DFT results

Formula	Space group	Case	Theory	Remark	Result
V<sub>2</sub>Mn<sub>3</sub>CoSi<sub>2</sub> (11-20) surface	R3m	3.9 Å film	DFT (r2SCAN)	doubtful	γ<sub>surf</sub> 2.2 J m⁻²
ZrI2Cl	Amm2	Br substituting for I (site 2 of 3), 1 in 16	r2SCAN+D3(BJ)	-	calculated largest energy gap near the Fermi level 0.806 eV; calculated ε(lowest unoccupied) − ε(highest occupied) 0.252 eV
SrCa3Zn	Cm	-	HSE12s	-	average DOS within approximately ±0.2 eV of the Fermi level 0.965 states/eV per atom
YNbN<sub>2</sub>O (0 1 0) surface	Pmc2<sub>1</sub>	18.5 Å film	DFT (r2SCAN)	-	conduction band minimum below the vacuum level 2.9 eV